Crystal  Case  Method  Remark  Bond length W-O [Å]  Shortest bond length W-W [Å]  Longest bond length W-W [Å]  Bond length W-C (to the adsorbate) [Å]
W(110)-(2×1) with 0.5 ML of O in threefold hollow sites  surface W atom (bonded to O and 10 W, and to C of the adsorbate; 1.1 Å below the adsorbate-free surface's top heavy atom; one of 2 alike) beside reacted Mo(CO)6 (split into C5MoO5 (on O) and CO (on W)), 0.88 nm⁻² coverage  r²SCAN+rVV10  other products may be lower  2.14  2.66  3.29  2.00